Simulation summary

r2SCAN meta-GGA predicts that an O atom (bonded to 2 In and 1 Ga; 3.98 Å from the defect) at an O vacancy with one H 3.5 Å away (charge -1; as H on metal; the missing O was bonded to 2 In and 1 Ga; the metals nearest to the vacant site are In at 1.7 Å, In at 1.8 Å, In at 2.1 Å, In at 3.0 Å and In at 3.6 Å) in a-InGaZnO (In:Ga:Zn = 4:1:1) (remark: such values missed their lab check; a learned potential made the glass; it may ionize in a larger cell; metals trap two of the electrons, and in HSE06 such forms are almost never as stable as charge +1) has a quadrupole coupling C_Q of ¹⁷O of 4.93 MHz and a field-gradient asymmetry η of 0.32. HSE06 on r2SCAN geometries predicts that an O atom (bonded to 1 Ga and 3 Zn at 1.92 to 2.16 Å) in amorphous Ga-Zn mixed oxide with a molar Ga-to-Zn ratio of 2:1 (undefected host, quenched structure no. 4) (remark: such values missed their lab check; a learned potential made the glass; the sign means little, as η is near 1) has a quadrupole coupling C_Q of ¹⁷O of 1.56 MHz. HSE06 on r2SCAN geometries predicts that an O atom (bonded to 2 Ga and 2 Zn; 3.89 Å from the defect) at interstitial H (charge +1; as a hydroxyl; nearest metals Zn at 2.3 Å, Zn at 2.4 Å, Zn at 2.4 Å, Ga at 2.6 Å and Zn at 3.1 Å) in amorphous Ga-Zn mixed oxide with a molar Ga-to-Zn ratio of 1:5 (remark: such values missed their lab check; a learned potential made the glass; includes a lasting rearrangement of the glass) has a quadrupole coupling C_Q of ¹⁷O of 3.17 MHz. r2SCAN meta-GGA predicts that an O atom (bonded to 4 In; 3.24 Å from the defect) at interstitial H (charge -1; as H on metal; nearest metals Zn at 1.7 Å, In at 1.9 Å, Zn at 2.8 Å, Zn at 3.0 Å and Zn at 3.4 Å) in amorphous In-Zn oxide (In:Zn = 2:1) (remark: such values missed their lab check; a learned potential made the glass; usually not the lowest form at this charge; includes a lasting rearrangement of the glass) has a quadrupole coupling C_Q of ¹⁷O of 1.95 MHz and a field-gradient asymmetry η of 0.13. r2SCAN meta-GGA predicts that an O atom (bonded to 3 Ga; 2.78 Å from the defect) at an O vacancy (charge 0; the missing O was bonded to 3 Ga; nearest metals Ga at 1.4 Å, Ga at 1.8 Å, Ga at 2.2 Å, Ga at 2.8 Å and Ga at 3.0 Å) in Ga$_{2}$O$_{3}$ with an amorphous structure (remark: such values missed their lab check; a learned potential made the glass) has a quadrupole coupling C_Q of ¹⁷O of 5.06 MHz and a field-gradient asymmetry η of 0.32. LAK on r2SCAN geometries gives an O atom (bonded to 2 Ga and 1 Zn; 3.82 Å from the defect) at interstitial H (charge +1; as a hydroxyl; nearest metals Ga at 2.5 Å, Ga at 2.5 Å, Ga at 2.8 Å, Zn at 3.1 Å and Zn at 3.3 Å) in amorphous Ga-Zn oxide (Ga:Zn = 5:1) (remark: such values missed their lab check; a learned potential made the glass) a quadrupole coupling C_Q of ¹⁷O of 3.44 MHz. HSE06 on r2SCAN geometries gives an O atom (bonded to 1 In and 2 Ga; 3.11 Å from the defect) at interstitial H (charge +1; as a hydroxyl; nearest metals Ga at 2.4 Å, Zn at 2.6 Å, Zn at 2.7 Å, In at 2.7 Å and Ga at 3.0 Å) in a-InGaZnO (In:Ga:Zn = 2:1:3) (remark: such values missed their lab check; a learned potential made the glass) a quadrupole coupling C_Q of ¹⁷O of 5.36 MHz. r2SCAN meta-GGA predicts that an O atom (bonded to 1 In and 3 Ga at 1.87 to 2.65 Å) in amorphous In-Ga mixed oxide with a molar In-to-Ga ratio of 1:5 (undefected host, quenched structure no. 3) (remark: such values missed their lab check; a learned potential made the glass) has a quadrupole coupling C_Q of ¹⁷O of 2.93 MHz and a field-gradient asymmetry η of 0.50. LAK on r2SCAN geometries predicts that an O atom (bonded to 2 In and 1 Ga; 3.72 Å from the defect) at an O vacancy holding one H (charge -1; as H on metal; the missing O was bonded to 2 In and 2 Ga; nearest metals In at 1.9 Å, Ga at 1.9 Å, Ga at 2.1 Å, In at 2.6 Å and Ga at 3.5 Å) in amorphous In-Ga mixed oxide with a molar In-to-Ga ratio of 2:1 (remark: such values missed their lab check; a learned potential made the glass; metals trap two of the electrons, and in HSE06 such forms are almost never as stable as charge +1) has a quadrupole coupling C_Q of ¹⁷O of 4.39 MHz. LAK on r2SCAN geometries predicts that an O atom (bonded to 1 In and 2 Ga; 3.42 Å from the defect) at an O vacancy (charge 0; the missing O was bonded to 1 In, 2 Ga and 1 Zn; nearest metals Ga at 1.5 Å, Zn at 1.7 Å, Ga at 2.3 Å, In at 2.3 Å and Ga at 3.5 Å) in amorphous In-Ga-Zn oxide (In:Ga:Zn = 1:4:1) (remark: such values missed their lab check; a learned potential made the glass) has a quadrupole coupling C_Q of ¹⁷O of 4.80 MHz. HSE06 on r2SCAN geometries gives an O atom (bonded to 4 Zn; 3.73 Å from the defect) at interstitial H (charge +1; as a hydroxyl; nearest metals Zn at 2.3 Å, Zn at 2.5 Å, Ga at 2.6 Å, Zn at 2.8 Å and Zn at 2.9 Å) in amorphous Ga-Zn mixed oxide with a molar Ga-to-Zn ratio of 1:2 (remark: such values missed their lab check; a learned potential made the glass) a quadrupole coupling C_Q of ¹⁷O of -1.27 MHz. HSE06 on r2SCAN geometries predicts that an O atom (bonded to 2 In and 2 Zn; 3.28 Å from the defect) at interstitial H (charge +1; as a hydroxyl; nearest metals Zn at 2.4 Å, Zn at 2.4 Å, Zn at 2.5 Å, Zn at 2.6 Å and In at 2.6 Å) in amorphous In-Zn mixed oxide with a molar In-to-Zn ratio of 1:2 (remark: such values missed their lab check; a learned potential made the glass; the sign means little, as η is near 1) has a quadrupole coupling C_Q of ¹⁷O of -1.73 MHz. HSE06 on r2SCAN geometries gives an O atom (bonded to 1 In and 3 Zn; 3.17 Å from the defect) at an O vacancy (charge +2; the missing O was bonded to 1 In and 2 Zn; nearest metals Zn at 2.0 Å, Zn at 2.1 Å, In at 2.2 Å, Zn at 3.4 Å and Zn at 3.6 Å) in amorphous In-Zn mixed oxide with a molar In-to-Zn ratio of 1:1 (remark: such values missed their lab check; a learned potential made the glass) a quadrupole coupling C_Q of ¹⁷O of -1.37 MHz. HSE06 on r2SCAN geometries predicts that an O atom (bonded to 3 In; to 3 In and 1 Ga without the defect; 2.88 Å from the defect) at an O vacancy holding two H (charge +2; as one H on metal and a hydroxyl; the missing O was bonded to 4 In; nearest metals In at 2.1 Å, In at 2.5 Å, In at 2.6 Å, In at 3.1 Å and In at 3.7 Å) in a-InGaZnO (In:Ga:Zn = 3:1:1) (remark: such values missed their lab check; a learned potential made the glass) has a quadrupole coupling C_Q of ¹⁷O of 5.18 MHz. r2SCAN meta-GGA predicts that an O atom (bonded to 2 In, 1 Ga and 1 Zn at 1.89 to 2.21 Å) in amorphous In-Ga-Zn oxide (In:Ga:Zn = 3:2:1) (defect-free, quenched sample 7) (remark: such values missed their lab check; a learned potential made the glass) has a quadrupole coupling C_Q of ¹⁷O of -1.97 MHz and a field-gradient asymmetry η of 0.64. r2SCAN meta-GGA gives an O atom (bonded to 4 In at 2.12 to 2.17 Å) in In$_{2}$O$_{3}$ with an amorphous structure (undefected host, quenched structure no. 6) (remark: such values missed their lab check; a learned potential made the glass; the sign means little, as η is near 1) a quadrupole coupling C_Q of ¹⁷O of -1.74 MHz and a field-gradient asymmetry η of 0.98. LAK on r2SCAN geometries predicts that an O atom (bonded to 1 Ga and 2 Zn; to 2 Ga and 2 Zn without the defect; 2.97 Å from the defect) at an O vacancy (charge 0; the missing O was bonded to 2 Ga and 1 Zn; nearest metals Zn at 1.5 Å, Ga at 1.6 Å, Ga at 2.5 Å, Zn at 3.0 Å and Ga at 3.3 Å) in amorphous Ga-Zn mixed oxide with a molar Ga-to-Zn ratio of 1:1 (remark: such values missed their lab check; a learned potential made the glass) has a quadrupole coupling C_Q of ¹⁷O of -3.04 MHz. HSE06 on r2SCAN geometries gives an O atom (bonded to 3 In and 1 Zn; 3.63 Å from the defect) at interstitial H (charge +1; as a hydroxyl; nearest metals Zn at 2.5 Å, In at 2.5 Å, In at 2.8 Å, In at 2.9 Å and Ga at 2.9 Å) in a-InGaZnO (In:Ga:Zn = 3:1:2) (remark: such values missed their lab check; a learned potential made the glass) a quadrupole coupling C_Q of ¹⁷O of -1.59 MHz. HSE06 on r2SCAN geometries predicts that an O atom (bonded to 1 Ga and 2 Zn; 3.43 Å from the defect) at an O vacancy with one H 4.3 Å away (charge -1; as H on metal; the missing O was bonded to 2 In and 2 Zn; the metals nearest to the vacant site are In at 1.7 Å, Zn at 1.9 Å, Zn at 2.0 Å, Zn at 2.6 Å and Zn at 3.3 Å) in amorphous In-Ga-Zn oxide (In:Ga:Zn = 1:1:2) (remark: such values missed their lab check; a learned potential made the glass; it may ionize in a larger cell; metals trap two of the electrons, and in HSE06 such forms are almost never as stable as charge +1; includes a lasting rearrangement of the glass) has a quadrupole coupling C_Q of ¹⁷O of 4.31 MHz. LAK on r2SCAN geometries gives an O atom (bonded to 1 In and 2 Ga; to 2 Ga without the defect; 2.55 Å from the defect) at interstitial H (charge -1; as H on metal; nearest metals Ga at 1.7 Å, Zn at 1.7 Å, Ga at 2.5 Å, In at 3.5 Å and In at 3.6 Å) in amorphous In-Ga-Zn oxide (In:Ga:Zn = 2:3:1) (remark: such values missed their lab check; a learned potential made the glass; usually not the lowest form at this charge; includes a lasting rearrangement of the glass) a quadrupole coupling C_Q of ¹⁷O of 5.97 MHz. HSE06 on r2SCAN geometries gives an O atom (bonded to 3 Zn; to 1 In and 2 Zn without the defect; 2.44 Å from the defect) at an O vacancy (charge +2; the missing O was bonded to 1 In, 1 Ga and 2 Zn; nearest metals Ga at 2.2 Å, Zn at 2.2 Å, Zn at 2.3 Å, In at 2.5 Å and Zn at 2.9 Å) in a-InGaZnO (In:Ga:Zn = 1:3:6) (remark: such values missed their lab check; a learned potential made the glass) a quadrupole coupling C_Q of ¹⁷O of 3.14 MHz. LAK on r2SCAN geometries predicts that an O atom (neighbours In at 2.09 Å (which has 6 O), In at 2.18 Å (5 O), In at 2.23 Å (6 O); 3.17 Å from the defect) at an O vacancy holding one H (charge -1; as H on metal; the missing O was bonded to 2 In and 1 Ga; nearest metals Ga at 1.9 Å, In at 2.3 Å, In at 2.5 Å, In at 3.6 Å and Ga at 3.7 Å) in amorphous In-Ga mixed oxide with a molar In-to-Ga ratio of 1:1 (remark: such values missed their lab check; a learned potential made the glass; it may ionize in a larger cell; metals trap two of the electrons, and in HSE06 such forms are almost never as stable as charge +1) has a quadrupole coupling C_Q of ¹⁷O of 3.89 MHz and a field-gradient asymmetry η of 0.75. HSE06 on r2SCAN geometries gives an O atom (bonded to 1 In and 2 Ga at 1.85 to 2.18 Å) in amorphous In-Ga mixed oxide with a molar In-to-Ga ratio of 3:1 (undefected host, quenched structure no. 7) (remark: such values missed their lab check; a learned potential made the glass) a quadrupole coupling C_Q of ¹⁷O of -5.36 MHz. r2SCAN meta-GGA gives an O atom (bonded to 2 In and 2 Zn; 3.28 Å from the defect) at an O vacancy with one H 2.5 Å away (charge -1; as H on metal; the missing O was bonded to 1 In and 3 Zn; the metals nearest to the vacant site are Zn at 1.5 Å, Zn at 1.7 Å, In at 2.1 Å, Zn at 2.1 Å and Zn at 3.1 Å) in amorphous In-Zn mixed oxide with a molar In-to-Zn ratio of 1:3 (remark: such values missed their lab check; a learned potential made the glass; it may ionize in a larger cell; metals trap two of the electrons, and in HSE06 such forms are almost never as stable as charge +1) a quadrupole coupling C_Q of ¹⁷O of -3.13 MHz and a field-gradient asymmetry η of 0.48.